Task: estimate the r2SCAN + SOC result for electrons in MgCdS2 (space group R3m).
Answer: Seebeck coefficient S at T = 900 K and doping concentration 1e+18 cm⁻³ -447 μV/K, Seebeck coefficient S at T = 900 K and doping concentration 1e+19 cm⁻³ -254 μV/K and Seebeck coefficient S at T = 900 K and doping concentration 1e+20 cm⁻³ -97 μV/K

Task: estimate the r2SCAN + SOC result for electron transport in lanthanum gallate (LaGaO₃) (space group I4/mcm, tetragonal).
Answer: Seebeck coefficient S at T = 900 K and doping concentration 1e+18 cm⁻³ -595 μV/K, Seebeck coefficient S at T = 900 K and doping concentration 1e+19 cm⁻³ -398 μV/K, Seebeck coefficient S at T = 900 K and doping concentration 1e+20 cm⁻³ -212 μV/K and Seebeck coefficient S at T = 900 K and doping concentration 1e+21 cm⁻³ -78 μV/K

Task: estimate the r2SCAN + SOC result for holes in the valence band of Cu₂Ba₃K₂Sb₂S₁₀ (space group C2/m, monoclinic) (remark: The undoped crystal's own electrons and holes change the coefficient by 10 μV/K or more up to 10¹⁸ per cm³ at 900 K, and the second set's often at heavier doping and lower temperature too. Those values hang on the gap, and on giving electrons and holes the same relaxation time. r2SCAN usually makes a gap too narrow. HSE06 gives these bands a gap of 2.23 eV).
Answer: Seebeck coefficient S at T = 900 K and doping concentration 1e+18 cm⁻³ 718 μV/K, Seebeck coefficient S at T = 900 K and doping concentration 1e+19 cm⁻³ 540 μV/K, Seebeck coefficient S at T = 900 K and doping concentration 1e+20 cm⁻³ 342 μV/K and Seebeck coefficient S at T = 900 K and doping concentration 1e+21 cm⁻³ 144 μV/K

Task: estimate the HSE06 + SOC result for holes in the valence band of Rh₂CaGe₂ (space group I4/mmm, tetragonal).
Answer: Seebeck coefficient S at T = 900 K and doping concentration 1e+18 cm⁻³ 1 μV/K, Seebeck coefficient S at T = 900 K and doping concentration 1e+19 cm⁻³ 1 μV/K, Seebeck coefficient S at T = 900 K and doping concentration 1e+20 cm⁻³ 1 μV/K and Seebeck coefficient S at T = 900 K and doping concentration 1e+21 cm⁻³ 0 μV/K

Task: estimate the r2SCAN + SOC result for holes in the valence band of SnHgS (space group P3m1, trigonal) (remark: The undoped crystal's own electrons and holes change the coefficient by 10 μV/K or more up to 10¹⁹ per cm³ at 600 K and up to 10¹⁹ at 900 K, and the second set's often at heavier doping and lower temperature too. Those values, of which some even have their sign reversed, hang on the gap, and on giving electrons and holes the same relaxation time. r2SCAN usually makes a gap too narrow. HSE06 gives these bands a gap of 0.62 eV).
Answer: Seebeck coefficient S at T = 900 K and doping concentration 1e+18 cm⁻³ -55 μV/K, Seebeck coefficient S at T = 900 K and doping concentration 1e+19 cm⁻³ 108 μV/K, Seebeck coefficient S at T = 900 K and doping concentration 1e+20 cm⁻³ 239 μV/K and Seebeck coefficient S at T = 900 K and doping concentration 1e+21 cm⁻³ 88 μV/K

Q: What does HSE06 + SOC give for electron transport in TiAl₄La₄SrO₁₅ (space group Cmmm, orthorhombic)?
A: The Seebeck coefficient S at T = 900 K and doping concentration 1e+18 cm⁻³ is -768 μV/K, the Seebeck coefficient S at T = 900 K and doping concentration 1e+19 cm⁻³ is -570 μV/K, the Seebeck coefficient S at T = 900 K and doping concentration 1e+20 cm⁻³ is -371 μV/K and the Seebeck coefficient S at T = 900 K and doping concentration 1e+21 cm⁻³ is -173 μV/K.

Task: estimate the r2SCAN + SOC result for electron transport in layered antiperovskite Li₇O₂Br₃.
Answer: Seebeck coefficient S at T = 900 K and doping concentration 1e+18 cm⁻³ -575 μV/K, Seebeck coefficient S at T = 900 K and doping concentration 1e+19 cm⁻³ -380 μV/K, Seebeck coefficient S at T = 900 K and doping concentration 1e+20 cm⁻³ -210 μV/K and Seebeck coefficient S at T = 900 K and doping concentration 1e+21 cm⁻³ -117 μV/K

Task: estimate the r2SCAN + SOC result for holes in the valence band of Sr₂C₃ (space group Fdd2, orthorhombic) (remark: The undoped crystal's own electrons and holes change the coefficient by 10 μV/K or more up to 10¹⁸ per cm³ at 900 K, and the second set's often at heavier doping and lower temperature too. Those values hang on the gap, and on giving electrons and holes the same relaxation time. r2SCAN usually makes a gap too narrow. HSE06 gives these bands a gap of 1.70 eV).
Answer: Seebeck coefficient S at T = 900 K and doping concentration 1e+18 cm⁻³ 707 μV/K, Seebeck coefficient S at T = 900 K and doping concentration 1e+19 cm⁻³ 531 μV/K, Seebeck coefficient S at T = 900 K and doping concentration 1e+20 cm⁻³ 335 μV/K and Seebeck coefficient S at T = 900 K and doping concentration 1e+21 cm⁻³ 153 μV/K

Task: estimate the HSE06 + SOC result for electron transport in SrP₃ (space group C2/m, monoclinic).
Answer: Seebeck coefficient S at T = 900 K and doping concentration 1e+18 cm⁻³ -64 μV/K, Seebeck coefficient S at T = 900 K and doping concentration 1e+19 cm⁻³ -208 μV/K and Seebeck coefficient S at T = 900 K and doping concentration 1e+20 cm⁻³ -144 μV/K

Q: What does r2SCAN + SOC give for electron transport in lithium strontium orthosilicate (Li₂SrSiO₄) (space group P3₁21, trigonal)?
A: The Seebeck coefficient S at T = 900 K and doping concentration 1e+18 cm⁻³ is -586 μV/K, the Seebeck coefficient S at T = 900 K and doping concentration 1e+19 cm⁻³ is -389 μV/K, the Seebeck coefficient S at T = 900 K and doping concentration 1e+20 cm⁻³ is -200 μV/K and the Seebeck coefficient S at T = 900 K and doping concentration 1e+21 cm⁻³ is -63 μV/K.

Q: What does r2SCAN + SOC give for electron transport in Cd₄TeS₃ (space group R3m, rhombohedral) (remark: The undoped crystal's own electrons and holes change the coefficient by 10 μV/K or more up to 10¹⁸ per cm³ at 300 K, up to 10¹⁹ at 600 K and up to 10¹⁹ at 900 K, and the second set's often at heavier doping and lower temperature too. Those values hang on the gap, and on giving electrons and holes the same relaxation time. r2SCAN usually makes a gap too narrow. HSE06 gives these bands a gap of 0.37 eV)?
A: The Seebeck coefficient S at T = 900 K and doping concentration 1e+18 cm⁻³ is -60 μV/K, the Seebeck coefficient S at T = 900 K and doping concentration 1e+19 cm⁻³ is -90 μV/K and the Seebeck coefficient S at T = 900 K and doping concentration 1e+20 cm⁻³ is -77 μV/K.

Task: estimate the HSE06 + SOC result for holes in the valence band of ZnAgAsS₃ (space group Cc, monoclinic).
Answer: Seebeck coefficient S at T = 900 K and doping concentration 1e+18 cm⁻³ 743 μV/K, Seebeck coefficient S at T = 900 K and doping concentration 1e+19 cm⁻³ 544 μV/K, Seebeck coefficient S at T = 900 K and doping concentration 1e+20 cm⁻³ 347 μV/K and Seebeck coefficient S at T = 900 K and doping concentration 1e+21 cm⁻³ 159 μV/K

Task: estimate the r2SCAN + SOC result for electrons in β-Al2TiO5 (space group Cmcm).
Answer: Seebeck coefficient S at T = 900 K and doping concentration 1e+18 cm⁻³ -805 μV/K, Seebeck coefficient S at T = 900 K and doping concentration 1e+19 cm⁻³ -607 μV/K, Seebeck coefficient S at T = 900 K and doping concentration 1e+20 cm⁻³ -410 μV/K and Seebeck coefficient S at T = 900 K and doping concentration 1e+21 cm⁻³ -224 μV/K

Task: estimate the HSE06 + SOC result for electron transport in MoLi₄O₅ (space group P1̄, triclinic).
Answer: Seebeck coefficient S at T = 900 K and doping concentration 1e+18 cm⁻³ -817 μV/K, Seebeck coefficient S at T = 900 K and doping concentration 1e+19 cm⁻³ -618 μV/K, Seebeck coefficient S at T = 900 K and doping concentration 1e+20 cm⁻³ -420 μV/K and Seebeck coefficient S at T = 900 K and doping concentration 1e+21 cm⁻³ -221 μV/K

Task: estimate the r2SCAN + SOC result for holes in the valence band of Al₂Mg₂BaN₄ (space group Cm, monoclinic).
Answer: Seebeck coefficient S at T = 900 K and doping concentration 1e+18 cm⁻³ 785 μV/K, Seebeck coefficient S at T = 900 K and doping concentration 1e+19 cm⁻³ 587 μV/K, Seebeck coefficient S at T = 900 K and doping concentration 1e+20 cm⁻³ 390 μV/K and Seebeck coefficient S at T = 900 K and doping concentration 1e+21 cm⁻³ 206 μV/K

Q: What does HSE06 + SOC give for electron transport in BiAg₃S₃ (space group R3c, rhombohedral)?
A: The Seebeck coefficient S at T = 900 K and doping concentration 1e+18 cm⁻³ is -666 μV/K, the Seebeck coefficient S at T = 900 K and doping concentration 1e+19 cm⁻³ is -471 μV/K, the Seebeck coefficient S at T = 900 K and doping concentration 1e+20 cm⁻³ is -276 μV/K and the Seebeck coefficient S at T = 900 K and doping concentration 1e+21 cm⁻³ is -102 μV/K.

Q: What does HSE06 + SOC give for holes in the valence band of NaYPO₄F (space group C2/m, monoclinic) (remark: The holes are so heavy that they may hop rather than move in bands, which the calculation assumes)?
A: The Seebeck coefficient S at T = 900 K and doping concentration 1e+18 cm⁻³ is 900 μV/K, the Seebeck coefficient S at T = 900 K and doping concentration 1e+19 cm⁻³ is 702 μV/K, the Seebeck coefficient S at T = 900 K and doping concentration 1e+20 cm⁻³ is 504 μV/K and the Seebeck coefficient S at T = 900 K and doping concentration 1e+21 cm⁻³ is 305 μV/K.

Task: estimate the HSE06 + SOC result for electrons in (UO2)2(C2O4)(OH)2·2H2O (space group P-1) (remark: The electrons are so heavy that they may hop rather than move in bands, which the calculation assumes).
Answer: Seebeck coefficient S at T = 900 K and doping concentration 1e+18 cm⁻³ -865 μV/K, Seebeck coefficient S at T = 900 K and doping concentration 1e+19 cm⁻³ -666 μV/K, Seebeck coefficient S at T = 900 K and doping concentration 1e+20 cm⁻³ -468 μV/K and Seebeck coefficient S at T = 900 K and doping concentration 1e+21 cm⁻³ -267 μV/K

Task: estimate the HSE06 + SOC result for electron transport in Cu₂AgPS₄ (space group Pmn2₁, orthorhombic).
Answer: Seebeck coefficient S at T = 900 K and doping concentration 1e+18 cm⁻³ -660 μV/K, Seebeck coefficient S at T = 900 K and doping concentration 1e+19 cm⁻³ -464 μV/K, Seebeck coefficient S at T = 900 K and doping concentration 1e+20 cm⁻³ -285 μV/K and Seebeck coefficient S at T = 900 K and doping concentration 1e+21 cm⁻³ -136 μV/K

Q: What does r2SCAN + SOC give for holes in the valence band of barium pentatitanate (BaTi₅O₁₁) (space group P2₁/c, monoclinic)?
A: The Seebeck coefficient S at T = 900 K and doping concentration 1e+18 cm⁻³ is 786 μV/K, the Seebeck coefficient S at T = 900 K and doping concentration 1e+19 cm⁻³ is 588 μV/K, the Seebeck coefficient S at T = 900 K and doping concentration 1e+20 cm⁻³ is 390 μV/K and the Seebeck coefficient S at T = 900 K and doping concentration 1e+21 cm⁻³ is 196 μV/K.

Task: estimate the HSE06 + SOC result for holes in the valence band of strontium pyroniobate (Sr₂Nb₂O₇) (space group C2/m, monoclinic).
Answer: Seebeck coefficient S at T = 900 K and doping concentration 1e+18 cm⁻³ 808 μV/K, Seebeck coefficient S at T = 900 K and doping concentration 1e+19 cm⁻³ 609 μV/K, Seebeck coefficient S at T = 900 K and doping concentration 1e+20 cm⁻³ 412 μV/K and Seebeck coefficient S at T = 900 K and doping concentration 1e+21 cm⁻³ 224 μV/K

Q: What does HSE06 + SOC give for holes in the valence band of α-lithium orthoborate?
A: The Seebeck coefficient S at T = 900 K and doping concentration 1e+18 cm⁻³ is 812 μV/K, the Seebeck coefficient S at T = 900 K and doping concentration 1e+19 cm⁻³ is 614 μV/K, the Seebeck coefficient S at T = 900 K and doping concentration 1e+20 cm⁻³ is 415 μV/K and the Seebeck coefficient S at T = 900 K and doping concentration 1e+21 cm⁻³ is 218 μV/K.

Task: estimate the HSE06 + SOC result for holes in the valence band of BiOSe (space group I4/mmm, tetragonal).
Answer: Seebeck coefficient S at T = 900 K and doping concentration 1e+18 cm⁻³ 26 μV/K, Seebeck coefficient S at T = 900 K and doping concentration 1e+19 cm⁻³ 537 μV/K, Seebeck coefficient S at T = 900 K and doping concentration 1e+20 cm⁻³ 378 μV/K and Seebeck coefficient S at T = 900 K and doping concentration 1e+21 cm⁻³ 180 μV/K

Q: What does r2SCAN + SOC give for electron transport in GeP₇ (space group P2₁/c, monoclinic) (remark: The undoped crystal's own electrons and holes change the coefficient by 10 μV/K or more up to 10¹⁹ per cm³ at 900 K, and the second set's often at heavier doping and lower temperature too. Those values hang on the gap, and on giving electrons and holes the same relaxation time. r2SCAN usually makes a gap too narrow. HSE06 gives these bands a gap of 1.12 eV)?
A: The Seebeck coefficient S at T = 900 K and doping concentration 1e+18 cm⁻³ is -94 μV/K, the Seebeck coefficient S at T = 900 K and doping concentration 1e+19 cm⁻³ is -476 μV/K, the Seebeck coefficient S at T = 900 K and doping concentration 1e+20 cm⁻³ is -318 μV/K and the Seebeck coefficient S at T = 900 K and doping concentration 1e+21 cm⁻³ is -138 μV/K.